Computed values

Within rev-vdW-DF2, (3-aminopropyl)triethoxysilane adsorbed on bare β-Mo2N(001) (coverage 0.69 per nm², intact) (remark: the surface is metastable, as it has a lower form) is found to have a shortest N_ads–Mo_surf bond distance of 2.27 Å.